1. bare NiSi(010), in the setting Pnma, whose b is the shortest axis, surface Ni atom (bonded to 4 Si, and to N of the adsorbate; 0.4 Å above the adsorbate-free surface's top heavy atom) beside reacted N2O (split into N2 (on Ni) and O (on Si)), coverage 0.89 per nm²: PBEsol ΔSCF on r2SCAN+rVV10 geometries (remark: its lab check passed, but had no case like this; the thin slab distorts; the surface is metastable, as it has a lower form; its calibration, in a metal, may not carry over; other products may be lower) binding energy E$_b$ of the nickel 2p3/2 level with respect to the Fermi energy after calibration to one experimental line 853.08 eV
2. bare NiAl(110), surface Ni atom (bonded to 6 Al and 3 Ni, and to C of the adsorbate; level with the adsorbate-free surface's top heavy atom; one of 2 alike) beside reacted CF2 (split into CF (on Al and Ni) and F (on Al)), coverage 1.08 per nm²: PBEsol ΔSCF on r2SCAN+rVV10 geometries (remark: its lab check passed, but had no case like this; other products may be lower) binding energy E$_b$ of the nickel 2p3/2 level with respect to the Fermi energy after calibration to one experimental line 852.81 eV, Ni 2p3/2 CLS relative to the substrate component -0.06 eV